{"compound": "In8Al4P10SbAs", "space_group": "Cm", "method": "revPBE", "remark": "doubtful: it includes the strain energy of another functional's geometry", "energy of mixing from In4Al2P5As and In4Al2P5Sb in the Pm structure [meV/atom]": 1.032}